Simulation summary

formula; symmetry; theory; mean distance from the Cs site to its first shell of neighbours [Å]
Cl1 Cs3 F5 Rh1; Cm; HSE06; 2.996